DFT results

the 180° polarization domain wall on the (100) plane of orthorhombic ZrO2 (space group No. 29, Pca2_1) (with the tetragonal pattern reversed and the polar layers in register, at -3% biaxial strain across the polar axis) was studied in HSE06 on r2SCAN+rVV10 geometries (remark: not checked against measurements), where its theoretical E_gap (of a single domain, on the supercell's k-mesh) equals 5.42 eV, its theoretical E_gap (with the walls, on the supercell's k-mesh) equals 5.29 eV, its VBM shift relative to a single domain equals 0.06 eV and its conduction band edge energy referenced to the single-domain conduction band edge equals -0.07 eV. Within HSE06 on r2SCAN+rVV10 geometries, antipolar orthorhombic (Pbca) Hf0.5Zr0.5O2 with La on 6.25% of the cation sites and Ta on 6.25% of the cation sites (stress-free, one quasi-random Hf14Zr14La2Ta2O64 cell) (remark: not checked against measurements) is found to have a theoretical E_gap (counting any defect levels) of 5.18 eV. Within DFT-PBEsol, wurtzite AlN with Zn on 8.33% of the cation sites and Ti on 8.33% of the cation sites ((0001) film at +2% biaxial strain, one quasi-random Al40Zn4Ti4N48 cell) (remark: the same calculation in HSE06 missed its lab check) is found to have a theoretical E_gap (counting any defect levels) of 1.68 eV. WOI3 in Pnnm, #58 was studied in r2SCAN+rVV10//rev-vdW-DF2 (remark: open d shells are described poorly without a U; on a k-mesh that can miss the band edges), where its theoretical E_gap equals 0.51 eV. Within HSE06 on r2SCAN+rVV10 geometries, Pca2_1 HfO2:(Gd,Ti) with 6.25% Gd and 3.12% Ti on the cation sublattice and 1.56% charge-compensating V_O on the O sublattice (unstressed, disorder represented by a single Hf29Gd2TiO63 quasirandom cell) (remark: not checked against measurements; 4f levels left out) is found to have a theoretical E_gap (counting any defect levels) of 4.33 eV. Pca2_1 Hf0.5Zr0.5O2:(Y,Ge) with 6.25% Y and 3.12% Ge on the cation sublattice and 1.56% charge-compensating V_O on the O sublattice (unstressed, disorder represented by a single Zr15Hf14Y2GeO63 quasirandom cell) was studied in DFT-r2SCAN (remark: not checked against measurements), where its theoretical E_gap (counting any defect levels) equals 4.08 eV. polar orthorhombic (Pca21) ZrO2 with Y on 6.25% of the cation sites and compensating vacancies on 1.56% of the O sites (stress-free, one quasi-random Zr30Y2O63 cell, uniform polarization reversal with oxygen crossing the cation planes, through Pbcm) was studied in HSE06 on r2SCAN+rVV10 geometries, where its theoretical E_gap (at the transition state) equals 4.65 eV. Within DFT-PBEsol, polar orthorhombic (Pca21) ZrO2 with In on 6.25% of the cation sites and compensating vacancies on 1.56% of the O sites (stress-free, one quasi-random Zr30In2O63 cell) (remark: not checked against measurements) is found to have a theoretical E_gap (counting any defect levels) of 3.41 eV.